First-principles data

Nb2Pt (I4/mcm); PBEsol; cell volume per atom: 17.3 Å3/atom
tetragonal germanium monoarsenide; SevenNet-0 (machine-learned potential); highest phonon frequency at q = 0 for the cell used in the calculation: 199.3 cm⁻¹